{"compound": "S substituting for Ni at the Σ5 (310)[001] symmetric tilt grain boundary in CsCl-type NiAl", "system": "one solute atom per 0.78 nm²", "method": "r²SCAN", "remark": "not checked against measurements; the solute relaxes over 1 Å off that site", "segregation energy at the most stable site, relative to a substitutional site in bulk NiAl (negative = favorable segregation) [eV]": -1.99}